First-principles data

low-density a-InGaZnO₄ model with ρ = 4.75 g·cm⁻³, O atom (neighbours Ga at 1.81 Å (which has 4 O), Zn at 1.84 Å (3 O), Zn at 1.91 Å (4 O)), sample 7, generated by quenching, no defect introduced, smeared by 1 eV, energy axis anchored to the peak position measured for ZnO by r2SCAN with a full core hole (remark: such values missed their lab check; a learned potential made the glass) -> oxygen K-edge XAS onset (0.25 Mb cross-section threshold) 532.60 eV, normalized first moment of the O K-edge XAS spectrum over 528–548 eV 538.65 eV, O K-edge NEXAFS peak position (1st of 2) 535.4 eV, O K-edge XAS peak position (peak 2 of 2) 542.9 eV
Ru(chd)(CO)3 adsorbed on Al-terminated RuAl(100) precovered with 1.2 chd per nm², 1.61 nm² cell, chd: 1,3-cyclohexadiene by optB88-vdW//rev-vdW-DF2 (remark: the same calculation in rev-vdW-DF2 missed its lab check on clean surfaces) -> adsorption energy ΔE_ads (exothermic negative) -1.62 eV, shift in adsorption energy vs. the clean surface (positive if weaker) -0.21 eV
insertion PtCl₂(CO)₂(g) + GeH₂(g) → Pt(GeH₂Cl)Cl(CO)₂(g) by ωB97X-D3(BJ) -> Hirshfeld partial charge on Pt in the reaction product 0.20 e, Hirshfeld partial charge on Ge in the reaction product 0.19 e
gallium nitride (GaN), calcium replacing gallium adjacent to phosphorus replacing nitrogen, ground-state configuration in each charge state by r²SCAN (remark: its two charges lie on unlike sites or axes; not checked against measurements) -> transition level ε(+/0) measured from the VBM 0.37 eV, pressure derivative of the (+1/0) level position above the valence-band maximum 1 meV/GPa, linear pressure coefficient of E_CBM − ε(+1/0) 35 meV/GPa
InMe3 adsorbed on InP(100)-(2×2), ending in P dimers with one H each, adsorbed without dissociation, 0.72/nm² by rev-vdW-DF2//r2SCAN+rVV10 (remark: not checked against measurements; at best metastable, as a reacted form is lower in r2SCAN+rVV10) -> adsorbate binding energy Eb (more negative = stronger binding) -0.85 eV
a free-standing (10-10) film of 12 cation layers cut from α (corundum, R-3c) Al2O3, indexed on a 4.8 × 4.8 × 13.0 Å cell, with 2 × (O replaced by 2 F) on each face per 62 Å² cell by PBEsol on r2SCAN+rVV10 geometries (remark: not checked against measurements) -> absolute electrostatic potential energy difference between the vacuum regions on either side of the slab 0.00 eV
splitting of the silicon model compound SiF₃-SiH₂SiH₃ at the Si-Si bond by HF in water, plus 3 explicit H2O, etchant conc. 1 M, proceeding associatively by PBE0-D3(BJ)/SMD//B3LYP-D4 (remark: this method missed its lab check; the change with temperature is unreliable; B3LYP-D4 and ωB97M-V disagree, so the saddle may be misplaced) -> log10 of the per-bond transition state theory rate in s⁻¹ at 80 °C in 1 M etchant -2.5
amorphous ternary oxide containing indium and gallium in a mole ratio of 2 to 1, In atom (bonded to 5 O; to 6 O without the defect; 2.28 Å from the defect) at an O vacancy (charge +2; the missing O was bonded to 2 In and 1 Ga; nearest metals Ga at 2.1 Å, In at 2.3 Å, In at 2.4 Å, In at 3.4 Å and In at 3.6 Å) by LAK on r2SCAN geometries (remark: such values missed their lab check, which had only other elements; a learned potential made the glass) -> ¹¹⁵In nuclear quadrupole coupling constant (C_Q) 109 MHz
aluminum nitride (AlN), yttrium replacing aluminum adjacent to zirconium replacing aluminum, charge 0, spin 1/2, about Cs symmetry, nucleus: Zr with 5 N at 2.05 to 2.72 Å, part of the defect and with the most spin by r2SCAN on HSE06 geometries (remark: hardly checked against measurements for such a metal; the orbital term is left out, and may be large; the isotropic part lacks core polarization; in a test radical the isotropic part was over 25% off the all-electron value) -> ⁹¹Zr dipolar hyperfine term T (A∥ = a_iso + 2T) 13.4 MHz
low-k organosilicate glass (SiCOH) with a 1:1 CH3:Si ratio (Si₂₂C₂₂O₃₃H₆₆ supercell), reaction Si-CH3 + CH3OH → Si-OCH3 + CH4 of one molecule with one Si-CH3 bond, single typical site: bond length 1.84 Å, Si under attack with 3 O and 1 C neighbors, departing C with 3 H and 1 Si neighbors and angles to the bond of 110°, 111° and 112° by rev-vdW-DF2 on r2SCAN+rVV10 geometries (remark: not checked against measurements; the glass is a bond-switching model) -> insertion energy of the intact molecule from the gas phase to a site beside the bond in the empty glass 0.02 eV
Zn-on-Hf substitutional defect near the amorphous HfO₂/amorphous InGa₃Zn₂O₈ heterointerface, z = 2.5 Å into a-HfO₂ (z = 0 at interface 2), bonding neighbors: 6 O by HISS (remark: one site in one model; a metastable level in HSE06; includes a wider rearrangement of the stack; involves a charge at which the stack's own anions bond to each other; the same calculation in HSE06 missed its lab check) -> ε(+2/+1) − E_VBM, a-InGa₃Zn₂O₈ 2.18 eV
monoclinic hafnia, sulfur replacing oxygen adjacent to the fluorine interstitial, charge 0, spin 1/2, on the O site with 3 Hf at a mean 2.08 Å, about C1 symmetry, nucleus: O with 3 Hf at 2.06 to 2.12 Å, 2.48 Å from the atom with the most spin by r2SCAN on HSE06 geometries (remark: this charge is never the stable one) -> e²qQ/h for ¹⁷O -1.23 MHz, net spin within the atom's Voronoi cell 0.110 electrons
cubic rhodium metal (Rh) [Fm3̄m, cubic], (111) cleavage through a layer of interstitial H, 1 H per 3 primitive in-plane unit cells (planar density 5.33 × 10¹⁴ cm⁻²), electrically neutral cell, fracture plane between layers initially 2.19 Å apart by PBEsol on rescaled r2SCAN geometries (remark: not checked against measurements; may be of another magnetic state) -> change in unrelaxed cleavage energy per H atom with respect to the pristine crystal -0.72 eV, σ_max of the rigid traction–separation curve (estimated at the r²SCAN peak position) 34.4 GPa, estimated change in peak cohesive stress (σ_max − σ_max,pure)/σ_max,pure at the r2SCAN peak-traction opening -9.6 %
amorphous Al₂O₃/amorphous InGaZn₄O₇ heterostructure, O atom (bonded to 3 Al at 1.82 to 1.88 Å and 1 Zn at 2.23 Å; 4.6 Å from the defect's centre; 0.2 Å into the amorphous Al2O3 from the interface) at an O vacancy (charge +2; 2.2 Å into the amorphous InGaZn4O7 from the interface) in a stack by r2SCAN ΔSCF on HSE06 geometries (remark: atoms' shifts narrowly missed their lab check; one small model of the interface) -> change in the same atom's O 1s binding energy on introducing the defect 0.78 eV
the reaction H2O* + O* → 2 OH* on Ru/Si-terminated CsCl-type RuSi(110) precovered with 14.4 Si per nm², 0.97 nm² cell by harmonic transition-state theory on RPBE//rev-vdW-DF2 (remark: the surface itself rearranges) -> log10(kf/s⁻¹) at 200 °C, per site at unit coverages 3.9, log10(kf/s⁻¹) at 300 °C, per site at unit coverages 4.9, log10(kf/s⁻¹) at 400 °C, per site at unit coverages 5.5
amorphous In-Ga-Zn-O (In:Ga:Zn = 4:1:1), O atom (neighbours Ga at 1.83 Å (which has 4 O), Zn at 2.02 Å (4 O), In at 2.09 Å (5 O); 2.58 Å from the defect) at an O vacancy (charge +2; the missing O was bonded to 2 In, 1 Ga and 1 Zn; nearest metals Zn at 2.2 Å, Ga at 2.3 Å, In at 2.5 Å, In at 2.5 Å and Ga at 3.2 Å) by HSE06 on r2SCAN geometries (remark: such values missed their lab check; a learned potential made the glass; includes a lasting rearrangement of the glass) -> nuclear quadrupole coupling constant C_Q of ¹⁷O 6.05 MHz, EFG asymmetry parameter η 0.51